AlN(10-10) passivated with one NH2 group on every outermost Al and one H atom on every outermost N, band of the wag of NH2 bonded to Al (mixed with the rock of NH2 bonded to Al; the higher in wavenumber of 2 such; 3 modes per cell) at the reacting site after the step N-H* + MoO2Cl2 → N-MoO2Cl* + HCl, in-plane cell area of 0.9 nm² by PBEsol (remark: not checked against measurements; the product may have lower forms) -> IR band intensity per simulation cell (electric field along the surface normal) 7.5 km/mol
TiO2 in the rutile structure with Gd on 1 of the Ti sites and H on 1 of the interstitial sites in 16 formula units, lowest-energy configuration found, zero stress, space group P1 by HSE06 on r2SCAN+rVV10 geometries (remark: not checked against measurements; the rutile cell can't hold a distortion that may lower it; 4f levels left out) -> theoretical E_gap 3.50 eV
hydroxylated α-cristobalite SiO2(101) with 4.9 single silanols per nm², reaction O-VCl3* + H2O + H2O → O-VCl2(OH)* + HCl + H2O (co-reactant's ligand exchange; following O-H* + VCl4 → O-VCl3* + HCl; the grafted V is bonded to one O and one OH of the surface), A = 1.63 nm² per surface cell by HSE06-D3(BJ)//r2SCAN+rVV10 with a CCSD(T) cluster correction (remark: not checked against measurements) -> E_coads of both molecules before reaction, negative = bound -1.52 eV, energy of reaction between isolated reactants and isolated products -0.01 eV, energy change from separated reactants to products still adsorbed on the surface -0.58 eV, total E_des of the two product gases 0.56 eV
aqueous Ge-Si scission with HF as the etching species (Ge(SiH3)(OH)F-SiH3 cluster for SiGe), associative pathway, 3 additional explicit waters, etchant concentration 1 mol/L by r2SCAN-D4/SMD//B3LYP-D4 (remark: this method missed its lab check; in ωB97M-V/SMD it lies below a neighboring minimum, so is no barrier from that side) -> ΔG at 25 °C from the separated reactants to the first transition state (Ge–F bond formation with hydrogen transfer) 22.9 kJ/mol
a shorted capacitor of polar (Pca21) HfO2 (001) between Ti-ended TiN(111) electrodes, 8 cation planes thick, rock-salt TiN strained to fit the film, abrupt single-domain model, polarization counted from cubic fluorite, with 1/2 O removed and 1/2 N added for each outermost cation at its top interface, polarized away from the top interface by HSE06 band edges on the r2SCAN+rVV10 line-up (remark: this method missed its lab check) -> electron injection barrier at the electrode from which the polarization points away 1.97 eV, n-type SBH (polarization into the interface) 1.70 eV, Schottky barrier for holes Φ_Bp (P away from the contact) 4.17 eV, φ_Bp at the interface where P points from the film into the electrode 4.43 eV
ordered Hf0.5Zr0.5O2 (Pc), (Sc_Hf + F_O) complex, alloy with ordered site occupancies, energetically preferred defect structure taken separately for each charge by r2SCAN (remark: not checked against measurements) -> minimum eigenvalue of the elastic dipole tensor P(q = -2), electron chemical potential at the VBM (positive for a defect that expands the host) -0.7 eV, middle of the three eigenvalues of the elastic dipole P, charge state q = -2, Fermi level pinned at the VBM, P > 0 for expansion 12.5 eV, maximum principal elastic dipole, charge -2, E_F − E_VBM = 0 (positive for expansion) 14.6 eV
SiMe3Cl adsorbed on β-Si3N4(0001) with 6.0 Cl and 6.0 NH per nm², molecularly adsorbed at 0.67 per nm² by r2SCAN+rVV10 -> energy cost of deforming the surface to its adsorbed geometry 0.00 eV, E(adsorbate in adsorbed geometry) − E(relaxed free adsorbate) 0.00 eV, interaction energy between the deformed adsorbate and the deformed surface -0.32 eV, nonlocal dispersion contribution to the adsorption energy -0.23 eV
initially bare Si(111), with adatoms and rest atoms (2×2), after adsorbing 7.8 F per nm², removal of one surface atom as SiF2(g), 1.53 nm² cell by HSE06//r2SCAN+rVV10 (remark: not checked against measurements; a rebuilt layer, which a real surface needn't reach; an upper bound) -> removal energy at the easiest site found, with any ligands taken from the surface 2.02 eV
wurtzite GaN (P63mc), Mn on Ga's site next to Sc on Ga's site, charge +1, spin 3/2, about Cs symmetry, nucleus: Mn with 4 N at 1.85 to 1.96 Å, part of the defect and with the most spin by PBEsol on HSE06 geometries (remark: not checked against measurements) -> ⁵⁵Mn quadrupole coupling constant C_Q -70.8 MHz
amorphous-phase In2O3, O atom (neighbours In at 2.13 Å (which has 5 O), In at 2.13 Å (5 O), In at 2.26 Å (6 O), In at 2.27 Å (6 O)), defect-free, melt-quenched sample 5 by HSE06 ΔSCF on r2SCAN geometries (remark: not checked against measurements; a learned potential made the glass) -> core-electron binding energy shift ΔCEBE of O 1s from the O mean in the defect-free film 0.57 eV
the transition state for diffusion of B into the Mo(111) surface, 1.9 B atoms/nm², between its most stable site on the surface and that up to 2.15 Å deep by rev-vdW-DF2 (remark: a whole plane shifted sideways, so it may depend on the slab's size) -> wavenumber ν̃ of the lower of two localised B modes across the path in a static lattice 640 cm-1, higher of the two B vibrational frequencies perpendicular to the path (host atoms fixed) 748 cm-1
scandium trialuminide (Al3Sc) (Pm-3m), randomly distributed Zr_Sc substitutional defects, defect-to-lattice-site ratio 2.9:100, corresponding to 12% of the scandium positions by PBEsol -> d_min(Zr–Zr) 4.05 angstrom, minimum interatomic distance r_min for Zr-Sc pairs 4.06 angstrom, minimum interatomic distance r_min for Zr-Al pairs 2.87 angstrom, d_min(Sc–Sc) 4.07 angstrom, minimum interatomic distance r_min for Sc-Al pairs 2.86 angstrom, d_min(Al–Al) 2.86 angstrom
amorphous In-Ga oxide (In:Ga = 2:1), O atom (bonded to 3 In and 1 Ga at 2.00 to 2.17 Å), defect-free, quenched sample 5 by r2SCAN with semicore states (remark: such values missed their lab check; a learned potential made the glass; the sign means little, as η is near 1) -> ¹⁷O quadrupolar coupling constant C_Q 2.15 MHz
Hf(NH)F4* → Hf(NH)F3* + F* on Hf/N-terminated HfN(100) by optB88-vdW//rev-vdW-DF2 (remark: the same calculation in rev-vdW-DF2 missed its lab check) -> E_a from the adsorbed reactant 1.26 eV
ruthenium monosilicide (RuSi) (Pm-3m), vacancy-mediated migration of Al, Si-site substitutional–vacancy pair, vacancy also on the Si site by PBEsol on r2SCAN geometries (remark: not checked against measurements; activation energies built on it missed their lab check) -> migration barrier in all three dimensions 2.54 eV, energy of the highest solute–vacancy exchange transition state above the lowest-energy solute–vacancy pair 2.54 eV
clean GaAs(110) under −3.0% biaxial strain, neutral C atom on As's site, A = 1.27 nm² per surface cell by r2SCAN+rVV10 -> average C–host bond length in the topmost atomic layer 1.96 angstrom, d_mean of the C–host bonds, C in the 2nd atomic layer 2.00 angstrom, mean distance from C in the third atomic layer to its bonded host neighbours 2.01 angstrom, mean C-host bond length, fourth atomic layer 2.01 angstrom, average C–host bond length for C in the sixth atomic layer 2.01 angstrom
P42/nmc tetragonal ZrO2 containing 3.12% zinc and 3.12% molybdenum on the metal sites, zero pressure, one Zr30ZnMoO64 SQS by HSE06 on r2SCAN+rVV10 geometries (remark: not checked against measurements) -> HOMO energy relative to the polar Pca2_1 phase, anion-aligned -0.18 eV, conduction band minimum relative to that of the polar Pca21 phase (aligned at the anions) 0.33 eV
Al(N(CH3)2)Cl2(ad) dissociation to Al(N(CH3)2)Cl(ad) + Cl(ad) over NiAl(100) (Al termination) by harmonic transition-state theory on RPBE//rev-vdW-DF2 -> lg(k_fwd/s⁻¹) at 200 °C 10.5, lg(k_fwd/s⁻¹) at 300 °C 10.9, lg(k_fwd/s⁻¹) at 400 °C 11.2, log10(k_rev/s⁻¹) at 300 °C, per site at unit coverages 8.5, log10 of the reactive uptake coefficient per gas-surface collision at T = 300 °C 0.0
A-lanthana, vanadium on the La site, charge 0, spin 1, about C3v symmetry, nucleus: O with 1 V at 1.97 Å and 3 La at 2.36 Å, 1.97 Å from the atom with the most spin by r2SCAN on HSE06 geometries -> eQV_zz/h at the ¹⁷O nucleus -2.46 MHz, integrated spin magnetization in the atom's Voronoi volume 0.061 electrons
near-interface O vacancy in a-SiO2/β-Ga2O3(-201), distance to interface 2 = 5.8 Å, in a-SiO2, Si coordination number 2 by HISS (remark: one site in one model; shallow levels aren't counted) -> stable defect charge with Fermi energy at the valence band top of β-Ga2O3 2 e, stable charge with the Fermi level at the CBM of β-Ga2O3 0.00 e
regular Ge-Ge bond with added 2 H near the interface of nitrided GeO2 on Ge(001), 1.1 Å from interface 2 on the Ge side by r2SCAN (remark: one site in one model; not checked against measurements) -> energy required to remove 2 H as free atoms, with the charge staying at 0 4.14 eV, energy gained on binding 2 isolated hydrogen atoms, Fermi level at the VBM of Ge 4.14 eV, binding energy vs. 2 free H atoms (bound if > 0), Fermi energy at the centre of the Ge gap 4.14 eV, binding energy relative to 2 free H atoms (positive if bound), Fermi level at the CBM of Ge 4.14 eV
reaction Co(acac)3* → Co(CH3C(O)CHC(CH2)O)(acac)2* + H* on Co/Si-terminated CoSi(100) precovered with 1.3 acac per nm², 1.56 nm² cell, acac: acetylacetonate by harmonic transition-state theory on optB88-vdW//rev-vdW-DF2 (remark: the same calculation in rev-vdW-DF2 missed its lab check on clean surfaces' barriers; any barrier to entering the layer is left out; may be too fast, as any rise to the separated fragments isn't counted) -> decadic logarithm of the reactive sticking coefficient at 300 °C in the absence of blocking by the layer -6.1
reaction RhCl(CO)2* + H* → Rh(CO)2* + HCl* on Si-terminated MnP-type RhSi(011) (axes b < a < c) precovered with 12.6 H per nm², in-plane cell area 1.58 nm² by harmonic transition-state theory on rev-vdW-DF2 (remark: this method missed its lab check on clean surfaces' barriers; the layer rearranges into a higher form than its reference, and a lower one may exist; it may split as it lands; may be too fast, as any rise to the separated fragments isn't counted) -> base-10 logarithm of the per-site forward rate constant in s⁻¹ at 200 °C and unit coverages 0.2, base-10 logarithm of the per-site forward rate constant in s⁻¹ at 300 °C and unit coverages 2.6, base-10 logarithm of the per-site forward rate constant in s⁻¹ at 400 °C and unit coverages 4.2
amorphous In-Zn oxide (In:Zn = 1:3), O atom (bonded to 1 In and 3 Zn; 2.17 Å from the defect) at an O vacancy holding two H (charge +2; as one H on metal and a hydroxyl; the missing O was bonded to 1 In and 3 Zn; nearest metals In at 1.9 Å, Zn at 2.2 Å, Zn at 2.2 Å, Zn at 2.3 Å and In at 3.3 Å) by r2SCAN (remark: such values missed their lab check; a learned potential made the glass) -> ¹⁷O quadrupolar coupling constant C_Q -1.99 MHz, asymmetry η_Q of the quadrupole coupling tensor 0.35